First-principles data

Calculations on a suspended 0.55 nm diameter [110]-oriented nanowire of dimolybdenum nitride (No. 141) (12-atom Mo8N4 repeat unit, axial transport at 300 K) with PBEsol + non-self-consistent spin-orbit coupling on rescaled r2SCAN geometries (remark: not checked against measurements; partly reconstructed from the ideal cut; functionals differ widely on its moments; its moments gain little, and may vanish with more k-points) yield a ballistic electrical conductance for a chemical potential shift of -0.2 eV of 0.915 G₀, a ballistic electrical conductance for a chemical potential shift of -0.1 eV of 1.47 G₀, a ballistic electrical conductance for a chemical potential shift of +0.1 eV of 1.07 G₀ and a ballistic electrical conductance for a chemical potential shift of +0.2 eV of 0.789 G₀. Calculations on a suspended 1.01 nm diameter [100]-oriented nanowire of platinum (No. 225) (21-atom repeat unit, axial transport at 300 K) with RPBE on rescaled PBEsol geometries (remark: not checked against measurements) yield a ballistic electrical conductance for a chemical potential shift of -0.2 eV of 12.0 G₀, a ballistic electrical conductance for a chemical potential shift of -0.1 eV of 13.2 G₀, a ballistic electrical conductance for a chemical potential shift of +0.1 eV of 11.5 G₀ and a ballistic electrical conductance for a chemical potential shift of +0.2 eV of 9.30 G₀.